{"compound": "Cd6SSe5", "space_group": "P31m", "method": "M08-HX", "calculated E_gap [eV]": 3.96}